First-principles data

Q: What does r²SCAN give for monoclinic SbFeO$_3$ (Pm, monoclinic) (remark: not the ground state)?
A: The volumetric mass density is 5.538 g/cc, the mean NN distance is 1.918 Å, the unit cell dimension a is 4.035 Å, the b-axis length is 3.514 Å, the c is 4.797 Å and the interaxial angle β in the conventional cell is 96.06 deg.

Q: What does MACE-MPA-0 (machine-learned potential) give for orthorhombic Ta$_2$Ti$_2$Ir$_3$Rh (Fmmm, orthorhombic)?
A: The mean atomic volume is 15.5 Å³ per atom.

Task: estimate the r²SCAN result for tetragonal BaMgBiF (P4/nmm, tetragonal) ((001) biaxial strain, ε = -2%).
Answer: ε$_s$ 14.4

Task: estimate the LDA result for NbNi2Ga (Immm).
Answer: density of states within about 0.4 eV of the Fermi energy 0.664 states/eV per atom

Q: What does Stillinger-Weber (force field) give for Cd4ZnSeTe4 (R3m)?
A: The mean atomic volume is 31.5 Å³ per atom.

Q: What does r²SCAN give for 4H-germanium (P6$_3$/mmc, hexagonal) (uniaxial [11$\bar{2}$0] strain of -0.8%)?
A: The strain energy is 0.651 meV per atom and the uniaxial stress (tension positive) is -1.154 GPa.

Q: What does r²SCAN give for orthorhombic TiNbAl (Imm2, orthorhombic)?
A: The formation energy from the elements is -0.27 eV atom⁻¹.

Task: estimate the HSE06 result for tetragonal AgTlI$_2$ (I4/mcm, tetragonal) (external pressure of 2 GPa).
Answer: volumetric change -8.769 %

Task: estimate the PET-OMAD-S (machine-learned potential) result for tetragonal Ti$_4$Pt$_4$SnSi$_3$ (I$\bar{4}$2m, tetragonal).
Answer: Hill-averaged shear modulus G$_H$ 67.58 GPa, Young's modulus E in the Hill approximation 178.0 GPa, elastic stiffness c11 227.9 GPa, elastic stiffness c12 127.3 GPa, elastic stiffness c13 128.9 GPa and elastic stiffness c33 229.3 GPa

Q: What does PET-OMat-S (machine-learned potential) give for Cs2AuCdI (P4/nmm) (at 8 GPa)?
A: The mean atomic volume is 31.7 Å³ per atom.

Q: What does r²SCAN+D3(BJ)-ATM give for tetragonal VRhZn (P4/nmm, tetragonal) ((001) biaxial strain, ε = -1%)?
A: The mean atomic volume is 13.2 Å³ per atom.

Task: estimate the PBEsol+DMFT result for monoclinic MoTlOCl$_4$ (C2, monoclinic) ((100) plane strained biaxially by +1.5%, remaining dimensions unchanged).
Answer: largest screened d-shell local moment in the paramagnetic phase 0.907 μB and largest instantaneous d-shell moment m$_{inst}$ 1.720 μB

Q: What does TPSS give for tetragonal YV$_2$Al$_4$ (I4/mmm, tetragonal)?
A: The mean atomic volume is 16.6 Å³ per atom.

Q: What does r²SCAN give for rhombohedral GaAl$_6$P$_4$As$_3$ (R3m, rhombohedral)?
A: The formation energy from the elements is -0.66 eV atom⁻¹.

Q: What does GGA-PBEsol give for Ni6Au3ZnCu2 (C2/m)?
A: The volumetric mass density is 12.68 g/cc, the mean NN distance is 2.585 Å, the unit cell dimension a is 8.961 Å, the b-axis length is 5.220 Å, the c is 6.360 Å and the interaxial angle β in the conventional cell is 90.76 deg.

Task: estimate the BEEF-vdW result for trigonal Mo$_2$SSe$_2$Te (P3m1, trigonal).
Answer: density of states within about 0.2 eV of the Fermi energy 0.431 states/eV per atom

Q: What does r²SCAN+rVV10 give for tetragonal TaPtRhZn (I$\bar{4}$m2, tetragonal)?
A: The mean atomic volume is 14.7 Å³ per atom.

Q: What does HSE06 give for tetragonal Ti$_2$Au (I4/mmm, tetragonal)?
A: The density of states within about 0.2 eV of the Fermi energy is 0.285 states/eV per atom, the mean Fermi velocity ⟨v$_F$⟩ is 5.814 10⁵ m/s, the Hill-averaged shear modulus G$_H$ is 68.10 GPa, the Young's modulus E in the Hill approximation is 177.7 GPa, the elastic stiffness c11 is 241.8 GPa and the elastic stiffness c12 is 77.52 GPa.

Task: estimate the LDA result for rock salt lead sulphide (remark: doubtful: the gap is so narrow that the bands may be crossed or inverted).
Answer: computed energy band gap 0.05 eV
Experimentally, PbS (Fm-3m) has a band gap of 0.41 eV (bulk).

Task: estimate the GGA-PBEsol result for orthorhombic TaNbRu$_3$ (Cmcm, orthorhombic).
Answer: density of states within about 0.2 eV of the Fermi energy 0.693 states/eV per atom

Q: What does GGA-PBEsol give for tetragonal CoCuAl (I4mm, tetragonal) (uniaxial [110] strain of -2.4%)?
A: The density of states within about 0.2 eV of the Fermi energy is 0.543 states/eV per atom, the mean Fermi velocity ⟨v$_F$⟩ is 3.537 10⁵ m/s, the directionally averaged bare plasma frequency is 4.496 eV, the directionally averaged resistivity–mean free path product is 11.31 10⁻¹⁶ Ω m², the strain energy is 4.169 meV per atom and the uniaxial stress (tension positive) is -4.702 GPa.

Q: What does r²SCAN give for trigonal Rb$_2$LiIrBr$_6$ (P$\bar{3}$m1, trigonal) ((11$\bar{2}$0) biaxial strain, ε = +2.4%)?
A: The mean atomic volume is 31.7 Å³ per atom.

Task: estimate the PBE0 result for MgHg2SeTe2 (P3m1) (on the lattice of CdHg2SeTe2).
Answer: computed direct band gap 0.883 eV

Q: What does HSE06+BSE give for cubic barium aluminum niobate (Fm$\bar{3}$m, cubic) (external pressure of 6 GPa)?
A: The lowest direct exciton binding energy is 0.762 eV and the 589 nm refractive index with excitonic contributions included is 2.263.